Calculated properties

first transition state (TS1) for OH⁻ attack on Si(OH)3-OSiH3 (a cluster representing SiO2) leading to Si–O bond rupture in water, no further explicit waters, etchant at 1 mol/L, associative path; at this point: Si-O forms | B3LYP-D4/C-PCM | Si-O distance (bond to the leaving group) 1.658 Å | magnitude of the imaginary frequency 181 cm-1 | Si-O distance (forming bond) 2.414 Å | angle between the forming bond and the bond to the leaving group 174 degrees
third transition state in the aqueous cleavage of the Si-O bond of SiF3-OSiH3 (a cluster model of SiO2) by water (helped by H2PO4⁻), 3 further explicit waters, etchant at 1 mol/L, associative path; at this point: H transfer | B3LYP-D4/C-PCM | Si-O distance (bond to the leaving group) 1.856 Å | magnitude of the imaginary frequency 302 cm-1
intermediate in the aqueous cleavage of the Si-O bond of Si(OPO(OH)2)(OSiH3)2-OSiH3 (a cluster model of SiO2) by F⁻, 3 further explicit waters, etchant at 1 mol/L, associative path; at this point: adduct | B3LYP-D4/C-PCM | Si-O distance (bond to the leaving group) 1.677 Å | Si-F distance (new bond) 1.766 Å | angle between the new bond and the bond to the leaving group 89 degrees
first transition state in the aqueous cleavage of the Si-O bond of Si(OSiH3)2F-OSiH3 (a cluster model of SiO2) by acid hydrolysis with H3O⁺, 3 further explicit waters, etchant at 1 mol/L, associative path; at this point: Si-O forms | B3LYP-D4/C-PCM | Si-O distance (bond to the leaving group) 1.621 Å | magnitude of the imaginary frequency 97 cm-1 | Si-O distance (forming bond) 2.264 Å | angle between the forming bond and the bond to the leaving group 80 degrees
first transition state in the aqueous cleavage of the Si-O bond of Si(OH)3-OB(OH)2 (a cluster model of borosilicate glass) by HF2⁻, 3 further explicit waters, etchant at 1 mol/L, associative path; at this point: Si-F forms | B3LYP-D4/C-PCM | Si-O distance (bond to the leaving group) 1.659 Å | magnitude of the imaginary frequency 159 cm-1 | Si-F distance (forming bond) 2.184 Å | angle between the forming bond and the bond to the leaving group 176 degrees
the second transition state in the aqueous cleavage of the Si-O bond of Si(OH)3-OH by HF with acetic acid, 3 further explicit waters, etchant at 1 mol/L, its parts already together, associative path; at this point: H transfer | B3LYP-D4/C-PCM | Si-O distance (bond to the leaving group) 1.663 Å | magnitude of the imaginary frequency 450 cm-1
the second intermediate in the aqueous cleavage of the Si-O bond of Si(NH2)(OH)2-OSiH3 (a cluster model of silicon oxynitride) by water (helped by H3PO4), 3 further explicit waters, etchant at 1 mol/L, associative path; at this point: adduct | B3LYP-D4/C-PCM | Si-O distance (bond to the leaving group) 1.730 Å
third transition state in the aqueous cleavage of the Si-O bond of Si(OH)3-OB(OH)2 (a cluster model of borosilicate glass) by water (helped by H3PO4), 3 further explicit waters, etchant at 1 mol/L, associative path; at this point: Si-O breaks and H transfer | B3LYP-D4/C-PCM | Si-O distance (bond to the leaving group) 1.919 Å | magnitude of the imaginary frequency 538 cm-1
transition-state structure for vapor-phase formation of HOSiH2OSiH2OSiH2OH from H2O and cyclo-(OSiH2OSiH2OSiH2), singlet path; second reactant: a molecular model of a siloxane ring of three Si; surface modeled: silica | ωB97X-D3(BJ) | Si-O distance (forming bond) 1.86 Å | Si-O Mayer bond order (forming bond) 0.79
first transition state in the aqueous cleavage of the Si-O bond of SiF3-OB(OH)3⁻ (a cluster model of borosilicate glass) by acid hydrolysis with H3O⁺, 3 further explicit waters, etchant at 1 mol/L, associative path; at this point: Si-O forms | B3LYP-D4/C-PCM | Si-O distance (bond to the leaving group) 1.570 Å | magnitude of the imaginary frequency 66 cm-1 | Si-O distance (forming bond) 2.467 Å | angle between the forming bond and the bond to the leaving group 80 degrees
second intermediate in Si–O bond cleavage of Si(OH)2F-OSi(OH)3 (SiO2 cluster model) by H2SO4 in water, 3 further explicit waters, etchant at 1 mol/L, its parts already together, associative path; at this point: adduct | B3LYP-D4/C-PCM | Si-O distance (bond to the leaving group) 1.979 Å
second TS of aqueous Si–O bond scission by the HF/H3O⁺ pair in Si(OH)3-OSiF3 (a molecular model of SiO2), 3 further explicit waters, etchant at 1 mol/L, its parts already together, associative path; at this point: Si-O breaks and H transfer | B3LYP-D4/C-PCM | Si-O distance (bond to the leaving group) 2.128 Å | magnitude of the imaginary frequency 78 cm-1